First-principles data

With mBJ, we obtain for BiTeF (No. 156) a strong optical absorption onset E_onset at 10 μm⁻¹ of 2.442 eV, a R at 589 nm of 33.75 %, a refractive index at 589 nm of 3.763, an absorption index k at 589 nm of 0.183, a refractive index at 193 nm of 0.770 and an absorption index k at 193 nm of 1.513. Calculations on CuNbO3 (No. 14) ((100)-plane biaxial strain: +1.6%, cell clamped out of plane) with r2SCAN meta-GGA yield a strong optical absorption onset E_onset at 10 μm⁻¹ of 1.535 eV, a R at 589 nm of 32.34 %, a refractive index at 589 nm of 2.951, an absorption index k at 589 nm of 1.354, a refractive index at 193 nm of 1.994 and an absorption index k at 193 nm of 1.481. In the lab, Bi4Ti3O12 (phase not stated) at ambient pressure shows a refractive index of 2.6725 (at 589 nm). Calculations on Bi4Ti3O12 (I4/mmm) (at 5 GPa) with r2SCAN0 (remark: doubtful: the result may have an error that comes from the set-up or the analysis) yield a strong optical absorption onset E_onset at 10 μm⁻¹ of 5.754 eV, a R at 589 nm of 16.67 %, a refractive index at 589 nm of 2.380, a refractive index at 193 nm of 3.590 and an absorption index k at 193 nm of 1.080. In the lab, PbZrO3 (Pbam) shows a refractive index of 2.2 (at 589 nm, greatest principal value). With DFT (PBEsol), we obtain for cubic PbZrO3 (No. 221) a strong optical absorption onset E_onset at 10 μm⁻¹ of 3.140 eV, a R at 589 nm of 24.09 %, a refractive index at 589 nm of 2.928, an absorption index k at 589 nm of 0.000, a refractive index at 193 nm of 2.199 and an absorption index k at 193 nm of 2.172. With r2SCAN meta-GGA, we obtain for KCuSe (No. 194) a strong optical absorption onset E_onset at 10 μm⁻¹ of 3.083 eV, a R at 589 nm of 18.43 %, a refractive index at 589 nm of 2.442, an absorption index k at 589 nm of 0.355, a refractive index at 193 nm of 2.034 and an absorption index k at 193 nm of 1.162. Calculations on Pb2ZrSnO6 (No. 123) with r2SCAN meta-GGA yield a strong optical absorption onset E_onset at 10 μm⁻¹ of 3.925 eV, a R at 589 nm of 18.79 %, a refractive index at 589 nm of 2.530, an absorption index k at 589 nm of 0.000, a refractive index at 193 nm of 2.370 and an absorption index k at 193 nm of 1.968. With HSE06 hybrid DFT, we obtain for Lu3FeO6 (Cmc21) (on the lattice of La3FeO6) (remark: doubtful: a control may not isolate what it is meant to, or may not be quite as described) a strong optical absorption onset E_onset at 10 μm⁻¹ of 5.075 eV. Calculations on PbLaAgSe3 (No. 11) with r2SCAN meta-GGA yield a strong optical absorption onset E_onset at 10 μm⁻¹ of 2.420 eV, a R at 589 nm of 33.28 %, a refractive index at 589 nm of 3.714, an absorption index k at 589 nm of 0.211, a refractive index at 193 nm of 1.439 and an absorption index k at 193 nm of 1.737. With r2SCAN+rVV10, we obtain for α-Mg2C3 (external pressure of 12 GPa) a strong optical absorption onset E_onset at 10 μm⁻¹ of 3.370 eV, a R at 589 nm of 20.87 %, a refractive index at 589 nm of 2.682, an absorption index k at 589 nm of 0.000, a refractive index at 193 nm of 1.041 and an absorption index k at 193 nm of 1.007. With DD-RSH-CAM, we obtain for Ba3V2O8 (No. 166) a strong optical absorption onset E_onset at 10 μm⁻¹ of 7.236 eV, a R at 589 nm of 9.081 %, a refractive index at 589 nm of 1.863, an absorption index k at 589 nm of 0.000, a refractive index at 193 nm of 2.234 and an absorption index k at 193 nm of 0.000. Calculations on cubic K3ScF6 (Fm-3m) with DD-PBE0 yield a strong optical absorption onset E_onset at 10 μm⁻¹ of 12.71 eV, a R at 589 nm of 2.011 %, a refractive index at 589 nm of 1.331, an absorption index k at 589 nm of 0.000, a refractive index at 193 nm of 1.365 and an absorption index k at 193 nm of 0.000. With MS0, we obtain for MgCdAgInS4 (No. 8) ([001], [010] shear strain component = +1.8%) a strong optical absorption onset E_onset at 10 μm⁻¹ of 3.285 eV, a R at 589 nm of 17.69 %, a refractive index at 589 nm of 2.437, an absorption index k at 589 nm of 0.170, a refractive index at 193 nm of 2.211 and an absorption index k at 193 nm of 1.272. With r2SCAN meta-GGA, we obtain for Cu2SO3 (No. 14) (under biaxial strain of -1.6% in the (010) plane) a strong optical absorption onset E_onset at 10 μm⁻¹ of 2.432 eV, a R at 589 nm of 21.45 %, a refractive index at 589 nm of 2.706, an absorption index k at 589 nm of 0.211, a refractive index at 193 nm of 1.757 and an absorption index k at 193 nm of 0.812. Calculations on Mg3Al2P4 (No. 15) with HSE06 hybrid DFT yield a strong optical absorption onset E_onset at 10 μm⁻¹ of 3.434 eV, a R at 589 nm of 25.32 %, a refractive index at 589 nm of 3.026, an absorption index k at 589 nm of 0.000, a refractive index at 193 nm of 1.883 and an absorption index k at 193 nm of 2.774. Calculations on Li2BaSiO4 (No. 121) ((100)-plane biaxial strain: +2%, cell clamped out of plane) with r2SCAN meta-GGA yield a strong optical absorption onset E_onset at 10 μm⁻¹ of 6.516 eV, a R at 589 nm of 7.414 %, a refractive index at 589 nm of 1.748, an absorption index k at 589 nm of 0.000, a refractive index at 193 nm of 2.201 and an absorption index k at 193 nm of 0.127. With MVS, we obtain for ordered Cs0.5K0.5CaP (No. 99) a strong optical absorption onset E_onset at 10 μm⁻¹ of 2.940 eV, a R at 589 nm of 18.72 %, a refractive index at 589 nm of 2.525, an absorption index k at 589 nm of 0.000, a refractive index at 193 nm of 1.014 and an absorption index k at 193 nm of 1.377. Calculations on PSeCl (P21/m) with HSE06+D3(BJ) yield a strong optical absorption onset E_onset at 10 μm⁻¹ of 2.548 eV, a R at 589 nm of 29.96 %, a refractive index at 589 nm of 3.404, an absorption index k at 589 nm of 0.212, a refractive index at 193 nm of 1.572 and an absorption index k at 193 nm of 2.257. Calculations on Ba2GeS3 (No. 15) with HSE06 hybrid DFT yield a strong optical absorption onset E_onset at 10 μm⁻¹ of 3.513 eV, a R at 589 nm of 19.60 %, a refractive index at 589 nm of 2.589, an absorption index k at 589 nm of 0.000 and an absorption index k at 193 nm of 1.270. Calculations on TeS2 (No. 92) with SCAN yield a strong optical absorption onset E_onset at 10 μm⁻¹ of 1.537 eV, a R at 589 nm of 41.76 %, a refractive index at 589 nm of 4.156, an absorption index k at 589 nm of 1.400, a refractive index at 193 nm of 1.136 and an absorption index k at 193 nm of 1.498. With r2SCAN meta-GGA, we obtain for MgPb3S2SeTe (I4mm) (+0.8% uniaxial strain along [110]) a strong optical absorption onset E_onset at 10 μm⁻¹ of 1.785 eV, a R at 589 nm of 43.07 %, a refractive index at 589 nm of 4.546, an absorption index k at 589 nm of 1.087, a refractive index at 193 nm of 1.327 and an absorption index k at 193 nm of 1.881. With r2SCAN meta-GGA, we obtain for Li4CdN2 (C2/m) (+2.4% biaxial strain in the (0001) plane) a strong optical absorption onset E_onset at 10 μm⁻¹ of 2.263 eV, a R at 589 nm of 28.01 %, a refractive index at 589 nm of 3.230, a refractive index at 193 nm of 1.430 and an absorption index k at 193 nm of 1.118. With r2SCAN+rVV10, we obtain for Ge2Bi2S5 (P-3m1) (-1.2% biaxial strain in the (0001) plane) a strong optical absorption onset E_onset at 10 μm⁻¹ of 1.535 eV, a R at 589 nm of 52.26 %, a refractive index at 589 nm of 5.400, an absorption index k at 589 nm of 2.070, a refractive index at 193 nm of 0.877 and an absorption index k at 193 nm of 1.784. With EV93, we obtain for InNbP2O8 (No. 12) a strong optical absorption onset E_onset at 10 μm⁻¹ of 3.392 eV, a R at 589 nm of 12.01 %, a refractive index at 589 nm of 2.060, an absorption index k at 589 nm of 0.000, a refractive index at 193 nm of 1.446 and an absorption index k at 193 nm of 0.855. Calculations on Pb2HgO2Cl2 (No. 12) (under biaxial strain of +2.4% in the (010) plane) with rev-vdW-DF2 yield a strong optical absorption onset E_onset at 10 μm⁻¹ of 3.074 eV, a R at 589 nm of 19.56 %, a refractive index at 589 nm of 2.586, an absorption index k at 589 nm of 0.000, a refractive index at 193 nm of 2.125 and an absorption index k at 193 nm of 1.648.